DFT results

formula	symmetry	method	result
orthorhombic GaRhNb14	Cmmm	r2SCAN	mean Nb Bader volume 17.3 Å3; mean Rh Bader volume 20.5 Å3; mean Ga Bader volume 17.7 Å3
triclinic W5Li7O16	P1	r2SCAN+U	mean Li Bader volume 3.0 Å3; mean W Bader volume 9.9 Å3; mean O Bader volume 13.9 Å3